DFT results

When Ag2 Ga1 Mg1 Zn1 in P3m1, #156 is calculated with r2SCAN meta-GGA, the field gradient Vzz (Mg) is 2.52 ×10²¹ V/m², the field gradient's asymmetry (Mg) is 0.00, the quadrupole coupling size (Mg) is 12.1 MHz, the highest NQR line (Mg) is 3.64 MHz, the field gradient Vzz (Zn) is -6.21 ×10²¹ V/m² and the field gradient's asymmetry (Zn) is 0.00.

When Ta6Nb5Al in Immm is calculated with r2SCAN meta-GGA, the field gradient Vzz (Al) is -0.33 ×10²¹ V/m², the field gradient's asymmetry (Al) is 0.91, the quadrupole coupling size (Al) is 1.18 MHz and the highest NQR line (Al) is 0.316 MHz.

We ran r2SCAN meta-GGA on Al2 Rh3 Sc1 in P$\bar{3}$m1, #164 and found that its field gradient Vzz (Sc) is 0.01 ×10²¹ V/m².

We ran r2SCAN meta-GGA on Al9 Sc2 Zn1 in P4/mmm, #123 and found that its field gradient Vzz (Zn) is 1.91 ×10²¹ V/m², its field gradient's asymmetry (Zn) is 0.00, its quadrupole coupling size (Zn) is 5.62 MHz and its highest NQR line (Zn) is 1.69 MHz.

When Ga1 In2 Mg1 in P4/mmm, #123 is calculated with r2SCAN meta-GGA, the field gradient Vzz (Mg) is -0.13 ×10²¹ V/m², the field gradient's asymmetry (Mg) is 0.00, the quadrupole coupling size (Mg) is 0.640 MHz, the highest NQR line (Mg) is 0.192 MHz, the field gradient Vzz (In) is 3.55 ×10²¹ V/m² and the field gradient's asymmetry (In) is 0.59.

When Ge1 N1 Ti2 in R$\bar{3}$m, #166 is calculated with r2SCAN meta-GGA, the field gradient Vzz (Ti) is -0.17 ×10²¹ V/m², the field gradient's asymmetry (Ti) is 0.00, the quadrupole coupling size (Ti) is 1.04 MHz, the highest NQR line (Ti) is 0.224 MHz, the field gradient Vzz (Ge) is -21.0 ×10²¹ V/m² and the field gradient's asymmetry (Ge) is 0.00.

When Cl8 Hg1 Mn3 in R$\bar{3}$m, #166 is calculated with r²SCAN+U+rVV10, the field gradient Vzz (Mn) is 0.91 ×10²¹ V/m², the field gradient's asymmetry (Mn) is 0.79, the quadrupole coupling size (Mn) is 7.30 MHz and the highest NQR line (Mn) is 2.00 MHz.

When Ag2MnAlTe4 in I-4 is calculated with r²SCAN+rVV10, the field gradient Vzz (Mn) is -0.90 ×10²¹ V/m², the field gradient's asymmetry (Mn) is 0.00, the quadrupole coupling size (Mn) is 7.19 MHz, the highest NQR line (Mn) is 2.16 MHz, the field gradient Vzz (Al) is -0.14 ×10²¹ V/m² and the field gradient's asymmetry (Al) is 0.00.

When RbNbBr3Cl3 in R3m is calculated with r²SCAN+rVV10, the field gradient Vzz (Rb) is 0.35 ×10²¹ V/m², the field gradient's asymmetry (Rb) is 0.00, the quadrupole coupling size (Rb) is 1.14 MHz, the highest NQR line (Rb) is 0.571 MHz, the field gradient Vzz (Nb) is 0.095 ×10²¹ V/m² and the field gradient's asymmetry (Nb) is 0.00.

When Cu2 Ge1 Mn1 S2 Te2 in Fmm2, #42 is calculated with r2SCAN meta-GGA, the field gradient Vzz (Te) is 50.4 ×10²¹ V/m², the field gradient's asymmetry (Te) is 0.30, the field gradient Vzz (S) is 11.9 ×10²¹ V/m², the field gradient's asymmetry (S) is 0.38, the quadrupole coupling size (S) is 20.0 MHz and the highest NQR line (S) is 10.3 MHz.

When C₁₃H₁₉AlCl₂N₂ in No. 15 is calculated with r²SCAN+rVV10, the field gradient Vzz (N) is 5.43 ×10²¹ V/m², the field gradient's asymmetry (N) is 0.49, the quadrupole coupling size (N) is 2.68 MHz, the highest NQR line (N) is 2.34 MHz, the field gradient Vzz (Al) is -1.94 ×10²¹ V/m² and the field gradient's asymmetry (Al) is 0.74.

We ran r²SCAN+rVV10 on In1 Rb1 Se3 Yb1 in Cmcm, #63 and found that its field gradient Vzz (Rb) is -0.80 ×10²¹ V/m², its field gradient's asymmetry (Rb) is 0.21, its quadrupole coupling size (Rb) is 2.57 MHz, its highest NQR line (Rb) is 1.29 MHz, its field gradient Vzz (In) is -10.1 ×10²¹ V/m² and its field gradient's asymmetry (In) is 0.53.

We ran r²SCAN+rVV10 on RbAgCmTe$_3$ in Cmcm, #63 and found that its field gradient Vzz (Rb) is 0.73 ×10²¹ V/m², its field gradient's asymmetry (Rb) is 0.11, its quadrupole coupling size (Rb) is 2.35 MHz, its highest NQR line (Rb) is 1.18 MHz, its field gradient Vzz (Ag) is -2.82 ×10²¹ V/m² and its field gradient's asymmetry (Ag) is 0.47.

When Hf6 In2 Zn1 in P$\bar{6}$2m, #189 is calculated with r2SCAN meta-GGA, the field gradient Vzz (Zn) is 3.04 ×10²¹ V/m², the field gradient's asymmetry (Zn) is 0.00, the quadrupole coupling size (Zn) is 8.97 MHz, the highest NQR line (Zn) is 2.69 MHz, the field gradient Vzz (In) is 17.7 ×10²¹ V/m² and the field gradient's asymmetry (In) is 0.00.

When La2 Rh2 Sr1 in C2/m, #12 is calculated with r2SCAN meta-GGA, the field gradient Vzz (Sr) is 6.77 ×10²¹ V/m², the field gradient's asymmetry (Sr) is 0.75, the quadrupole coupling size (Sr) is 50.0 MHz and the highest NQR line (Sr) is 7.93 MHz.

When Y3NTe3 in Pnma is calculated with r²SCAN+rVV10, the field gradient Vzz (N) is -1.37 ×10²¹ V/m², the field gradient's asymmetry (N) is 0.45, the quadrupole coupling size (N) is 0.677 MHz and the highest NQR line (N) is 0.583 MHz.

When Ac1 I4 Tl1 in C2/m, #12 is calculated with r²SCAN+rVV10, the field gradient Vzz (Tl) is 7.30 ×10²¹ V/m², the field gradient's asymmetry (Tl) is 0.12, the field gradient Vzz (Ac) is -16.3 ×10²¹ V/m² and the field gradient's asymmetry (Ac) is 0.76.

When Co3 Zr2 in Fdd2, #43 is calculated with r2SCAN meta-GGA, the field gradient Vzz (Zr) is -3.30 ×10²¹ V/m², the field gradient's asymmetry (Zr) is 0.92, the quadrupole coupling size (Zr) is 14.0 MHz and the highest NQR line (Zr) is 3.76 MHz.

When As2 Ba3 in P$\bar{3}$m1, #164 is calculated with r²SCAN+rVV10, the field gradient Vzz (As) is 0.23 ×10²¹ V/m², the field gradient's asymmetry (As) is 0.00, the quadrupole coupling size (As) is 1.76 MHz and the highest NQR line (As) is 0.880 MHz.

We ran r2SCAN meta-GGA on Al1 Pd1 Tb1 in Pnma, #62 and found that its field gradient Vzz (Pd) is 14.9 ×10²¹ V/m², its field gradient's asymmetry (Pd) is 0.33, its quadrupole coupling size (Pd) is 238 MHz, its highest NQR line (Pd) is 69.9 MHz, its field gradient Vzz (Al) is -1.18 ×10²¹ V/m² and its field gradient's asymmetry (Al) is 0.52.

We ran r2SCAN meta-GGA on Na3Cr2PuS6 in C2/m and found that its field gradient Vzz (Cr) is -0.36 ×10²¹ V/m², its field gradient's asymmetry (Cr) is 0.48, its quadrupole coupling size (Cr) is 1.29 MHz and its highest NQR line (Cr) is 0.671 MHz.

When Fr3 La1 O8 P2 in P$\bar{3}$m1, #164 is calculated with r2SCAN meta-GGA, the field gradient Vzz (La) is 8.56 ×10²¹ V/m², the field gradient's asymmetry (La) is 0.00, the quadrupole coupling size (La) is 42.6 MHz, the highest NQR line (La) is 9.14 MHz, the field gradient Vzz (P) is -1.87 ×10²¹ V/m² and the field gradient's asymmetry (P) is 0.00.

When Ba1 Cl6 Cu2 Tl1 in C2/c, #15 is calculated with r²SCAN+U+rVV10, the field gradient Vzz (Cu) is 3.36 ×10²¹ V/m², the field gradient's asymmetry (Cu) is 0.91, the quadrupole coupling size (Cu) is 17.9 MHz and the highest NQR line (Cu) is 10.1 MHz.

When CsTlPb2Br6 in R3 is calculated with r²SCAN+rVV10, the field gradient Vzz (Cs) is 4.25 ×10²¹ V/m², the field gradient's asymmetry (Cs) is 0.00, the quadrupole coupling size (Cs) is 0.352 MHz, the highest NQR line (Cs) is 0.076 MHz, the field gradient Vzz (Tl) is 2.56 ×10²¹ V/m² and the field gradient's asymmetry (Tl) is 0.00.

When C$_{16}$H$_{16}$N$_2$O in P$\bar{1}$, #2 is calculated with r²SCAN+rVV10, the field gradient Vzz (O) is 24.6 ×10²¹ V/m², the field gradient's asymmetry (O) is 0.52, the quadrupole coupling size (O) is 15.2 MHz and the highest NQR line (O) is 4.37 MHz.

When MnBr$_2$·2H$_2$O in C2/m, #12 is calculated with r²SCAN+U+rVV10, the field gradient Vzz (Mn) is -4.63 ×10²¹ V/m², the field gradient's asymmetry (Mn) is 0.09, the quadrupole coupling size (Mn) is 37.0 MHz, the highest NQR line (Mn) is 11.1 MHz, the field gradient Vzz (O) is -16.0 ×10²¹ V/m² and the field gradient's asymmetry (O) is 0.60.

We ran r2SCAN meta-GGA on Ir4 Sc1 Sn3 Sr2 in P$\bar{4}$m2, #115 and found that its field gradient Vzz (Sr) is 1.72 ×10²¹ V/m², its field gradient's asymmetry (Sr) is 0.53, its quadrupole coupling size (Sr) is 12.7 MHz, its highest NQR line (Sr) is 2.06 MHz, its field gradient Vzz (Sc) is 1.90 ×10²¹ V/m² and its field gradient's asymmetry (Sc) is 0.00.

When Sr2GaCmO5 in Fmmm is calculated with r2SCAN meta-GGA, the field gradient Vzz (Ga) is -4.73 ×10²¹ V/m², the field gradient's asymmetry (Ga) is 0.33, the quadrupole coupling size (Ga) is 19.6 MHz and the highest NQR line (Ga) is 9.96 MHz.

We ran r2SCAN meta-GGA on La6 Pt4 Sn1 in Cmcm, #63 and found that its field gradient Vzz (Sn) is -8.66 ×10²¹ V/m² and its field gradient's asymmetry (Sn) is 0.25.

We ran r2SCAN meta-GGA on Cu1 Mg3 Pd4 in R$\bar{3}$m, #166 and found that its field gradient Vzz (Cu) is -0.37 ×10²¹ V/m², its field gradient's asymmetry (Cu) is 0.00, its quadrupole coupling size (Cu) is 1.98 MHz and its highest NQR line (Cu) is 0.990 MHz.

When Ce1 Cl1 Nb1 O4 in C2/m, #12 is calculated with r2SCAN meta-GGA, the field gradient Vzz (Ce) is -9.26 ×10²¹ V/m², the field gradient's asymmetry (Ce) is 0.75, the field gradient Vzz (Nb) is 8.15 ×10²¹ V/m², the field gradient's asymmetry (Nb) is 0.61, the quadrupole coupling size (Nb) is 63.0 MHz and the highest NQR line (Nb) is 10.2 MHz.

We ran r²SCAN+rVV10 on C18H10F8N2O2 in C2/c and found that its field gradient Vzz (O) is -14.1 ×10²¹ V/m², its field gradient's asymmetry (O) is 0.34, its quadrupole coupling size (O) is 8.75 MHz, its highest NQR line (O) is 2.57 MHz, its field gradient Vzz (N) is -8.09 ×10²¹ V/m² and its field gradient's asymmetry (N) is 0.03.